{"formula": "NaAg5F8 (sodium silver fluoride)", "sg": "C2, monoclinic", "xc": "DFT-r2SCAN", "formation energy [eV per atom]": -1.5}
{"formula": "intermetallic Ti4Ru3Rh", "sg": "Pmmm, orthorhombic", "xc": "DFT-r2SCAN", "formation energy [eV per atom]": -0.8}
{"formula": "Na2Cr2TiSe6 (sodium chromium titanium selenide)", "sg": "C2/m, monoclinic", "xc": "DFT-r2SCAN", "formation energy [eV per atom]": -1.2}
{"formula": "NpNa2SbTe4", "sg": "P2/m, monoclinic", "xc": "r2SCAN+rVV10", "formation energy [eV per atom]": -0.9}
{"formula": "intermetallic CaLa2Co", "sg": "R-3m, rhombohedral", "xc": "DFT-r2SCAN", "formation energy [eV per atom]": 0.0}
{"formula": "NiLa2GeO6", "sg": "P21/c, monoclinic", "xc": "r2SCAN+U", "formation energy [eV per atom]": -2.8}
{"formula": "LaNiF5 (lanthanum nickel fluoride)", "sg": "C2/c, monoclinic", "xc": "r2SCAN+U", "formation energy [eV per atom]": -3.5}
{"formula": "intermetallic Sr2PdSn8", "sg": "P4/mmm, tetragonal", "xc": "DFT-r2SCAN", "formation energy [eV per atom]": -0.3}